| crystal | system | theory | remark | result |
|---|---|---|---|---|
| N_O defect near the interface of SiO₂ with the polar faces of GaN | interface 2 between GaN (N face, (0001̄)) and amorphous SiO₂, 6.0 Å into the SiO₂, 2 Si nearest neighbours | TASK | one site in one model; includes a wider rearrangement of the stack; not converged with the cell's size; the same calculation in HSE06 missed its lab check | Et − Ev (+3/+2), GaN 0.29 eV; Et − Ev (+2/0), GaN 0.63 eV |
| N vacancy with added H and F near the interface of Al2O3 on GaN(0001) | Al₂O₃/GaN interface 1, gallium-polar (0001) orientation of the GaN, 1.5 Å into the GaN | TASK | one site in one model; its depth differs with its charge; the same calculation in HSE06 missed its lab check | Et − Ev (+3/+1), GaN 1.45 eV |
| Ga dangling bond (backed by three N) with added NH2 near the interface of Al2SiO5 on GaN(0001) | Al₂SiO₅/GaN interface 1, gallium-polar (0001) orientation of the GaN, 0.8 Å into the GaN | DFT-r2SCAN | one site in one model; a metastable level in HSE06; a lower structure may be missing; the passivant also bonds to other atoms; its depth differs with its charge; the same calculation in HSE06 missed its lab check | Et − Ev (+2/+1), GaN 0.39 eV |
| near-interface Ga vacancy in a pseudomorphic Al₀.₂₅Ga₀.₇₅N/GaN(0001) heterostructure | 1.0 Å into the GaN from interface 1 (Ga-face (0001) GaN against Al₀.₂₅Ga₀.₇₅N), site bonded to 4 N | TASK | one site in one model; the same calculation in HSE06 missed its lab check | Et − Ev (0/-1), GaN 0.88 eV; Et − Ev (-1/-2), GaN 1.31 eV; Et − Ev (-2/-3), GaN 1.73 eV |
| near-interface H_i at the GaN(11̄00)/Si₃N₄ interface | 5.8 Å into the GaN from interface 2, bonded to 1 Ga + 1 N at charge +1, bonded to 3 Ga at charge -1 | HISS | one site in one model; the same calculation in HSE06 missed its lab check | Et − Ev (+1/-1), GaN 3.26 eV |
| vacancy on the Ga site near the interface of HfO₂ and GaN (0001) | 3.5 Å into the GaN from interface 1 (Ga-face (0001) GaN against HfO₂), site bonded to 4 N | DFT-HSE06 | one site in one model; this method missed its lab check | Et − Ev (-2/-3), GaN 2.00 eV; (-2/-3) charge transition level below the CBM of GaN 1.21 eV; (-2/-3) charge transition level above the a-HfO₂ VBM 3.09 eV; energy from the -2/-3 transition level up to the amorphous HfO₂ CBM 2.47 eV |
| Al vacancy near the interface of Al₀.₅Ga₀.₅N strained in-plane to the GaN(0001) lattice | in Al₀.₅Ga₀.₅N, 6.0 Å from interface 2 (GaN (0001̄), N face, against Al₀.₅Ga₀.₅N), 4 N neighbours | HISS | one site in one model; a metastable level in HSE06; the defect moves or rebonds away from this site; not converged with the cell's size; the same calculation in HSE06 missed its lab check | Et − Ev (+3/+2), GaN 1.21 eV |